{"formula": "In2GaPSb2", "sg": "I-4m2", "case": "+2% uniaxial strain along [001]", "xc": "GGA-PBEsol", "total energy per atom referenced to zero strain [meV atom⁻¹]": 1.875, "axial stress under uniaxial loading (tensile positive) [GPa]": 1.046}
{"formula": "Sn5Ge4Si", "sg": "Cm", "case": "+1% strain applied along the [010] axis", "xc": "PET-OMat-S (machine-learned potential)", "total energy per atom referenced to zero strain [meV atom⁻¹]": 0.621, "axial stress under uniaxial loading (tensile positive) [GPa]": 0.683}
{"formula": "MnFePtNi5", "sg": "P4/mmm", "case": "-3% isotropic strain within the (100) plane", "xc": "PET-OMat-S (machine-learned potential)", "total energy per atom referenced to zero strain [meV atom⁻¹]": 15.29, "direction-averaged in-plane stress σip (positive for tension) [GPa]": -8.320}
{"formula": "Na2O", "sg": "Fm-3m", "case": "+1.2% uniaxial strain along [111]", "xc": "LDA", "total energy per atom referenced to zero strain [meV atom⁻¹]": 0.433, "axial stress under uniaxial loading (tensile positive) [GPa]": 0.887}